First-principles data

tetragonal LiCdInP₂ (space group P4̄m2)
functional: DFT (r2SCAN)
bulk modulus: 62 GPa

2H-Ge₀.₅Si₀.₅
functional: r2SCAN+rVV10
formation energy: 0.03 eV/atom

orthorhombic ErScSeS₂ (space group Pnma)
functional: hybrid DFT (HSE06)
remark: 4f levels left out
calculated band gap: 2.35 eV

rhombohedral Cs₈AuTl₆In₅ (space group R3̄c)
functional: r2SCAN+rVV10
volume: 42.6 Å³/atom